DFT results

## rhombohedral PbSnSeTe [R3m]
r²SCAN results
CBM effective mass: 0.13 m_e